| Formula | System | Functional | Remark | ΔBE(C 1s) vs. C bonded to 3 H and In in InMe3(g) [eV] |
|---|---|---|---|---|
| (101) face of alpha-cristobalite SiO2 carrying 4.9 hydroxyls per square nanometre as single silanols | C atom (in CH2In; bonded to 2 H and In) of the adsorbed product of the step O-InMe2* → O-In(CH2)* + CH4 (earlier: InMe3 binds at O-H and loses Me as CH4), coverage = 0.61/nm2 | PBEsol ΔSCF on r2SCAN+rVV10 geometries | not checked against measurements; the product may have lower forms | -0.86 |